Compound; Symmetry; Case; Method; Remark; Result
clean W(110); -; "surface W atom (bonded to H and 10 W, and to C of the adsorbate; level with the adsorbate-free surface's top heavy atom; one of 5 alike) beside the adsorbed product of the step AlMe* → Al* + Me* (earlier: AlMe3 monomer dissociates at its bond to Me, then the fragment gives Me to the face), coverage 0.88 per nm²"; r2SCAN on r2SCAN+rVV10 geometries; the product may have lower forms; "Bader charge on W in the ground state 0.11 e; final-state Bader charge of W, including the core-hole charge -0.47 e"
cubic Mo3Al; Pm-3n; W diffusion via vacancies, on Mo's site, paired with a vacancy of Mo; r2SCAN; -; "Bader charge of W in the lowest-energy configuration -0.82 e; magnetic moment of W in the lowest-energy state 0 Bohr magnetons; ground-state relaxation volume -3.8 Å^3; shortest W-Mo distance in the lowest-energy state 2.48 angstrom; shortest W-Al distance in the lowest-energy state 2.76 angstrom"
hafnium zirconate; Pc; substitutional W impurity at the Hf site adjacent to a substitutional Al impurity at the Zr site, polar orthorhombic phase, Hf and Zr in alternate (001) planes, charge +1, atom: W with 7 O at 1.85 to 2.24 Å, part of the defect; r2SCAN; -; ground-state Bader charge of W 3.05 e